Calculated properties

When polar Pca2₁ Hf0.5Zr0.5O2 containing Gd on 6.25% of cation sites together with compensating O-site vacancies on 1.56% of O sites (biaxially strained (+2%) (001) film, single Hf15Zr15Gd2O63 SQS, coherent polarization reversal through the tetragonal structure) is calculated with r²SCAN+rVV10 (remark: the tetragonal structure is no minimum here, so the path may pass by others; 4f levels left out), the transition-state volume per cation is 35.04 Å3 and the calculated band gap (at the transition state) is 4.2 eV.

We ran ωB97X-D3(BJ) on gas-phase abstraction from ZrF4 by SiCl3 to form ZrF3 and SiCl3F and found that its length of the first reactant's zirconium–fluorine bond undergoing reaction is 1.90 Å, its Mayer bond index for the Zr-F bond that reacts in the first reactant is 0.92 and its Hirshfeld stockholder charge of the first reactant's zirconium atom is 1.06 e.